First-principles data

| Compound | Case | Theory | Remark | Core-level Ta 4f7/2 binding energy (from the Fermi level, calibrated to one measured line) [eV] | Core-level Ta 4f7/2 binding-energy shift (relative to the substrate's own line) [eV] |
|---|---|---|---|---|---|
| bare Ta(110) | surface Ta atom (bonded to 10 Ta, and to Cl of the adsorbate; level with the adsorbate-free surface's top heavy atom; one of 4 alike) beside the adsorbed product of the step HfCl4 → HfCl3* + Cl*, coverage 0.81 per nm² | RPBE ΔSCF on r2SCAN+rVV10 geometries | its lab check passed, but had no case like this; the product may have lower forms | 22.00 | 0.43 |